DFT results

r2SCAN meta-GGA run on ditantalum nitride [P-31m], dilute F_{N} defect finished: dissolution energy at saturation = 3.72 eV, relaxation volume ΔV_rel = 5.0 Å³ per solute atom
r2SCAN meta-GGA run on CsCl-type ruthenium aluminide, Mn at infinite dilution (remark: it replaces Al) finished: dissolution energy at saturation = 0.14 eV, relaxation volume ΔV_rel = -0.2 Å³ per solute atom, μ_solute = 3.0 Bohr magnetons
r2SCAN meta-GGA run on ε-SnAg3, Ca at infinite dilution (remark: it replaces Ag) finished: dissolution energy at saturation = 0.84 eV, relaxation volume ΔV_rel = 13.3 Å³ per solute atom
r2SCAN meta-GGA run on rock-salt zirconium carbide [Fm-3m], dilute O_{C} defect finished: dissolution energy at saturation = -0.25 eV, relaxation volume ΔV_rel = -1.5 Å³ per solute atom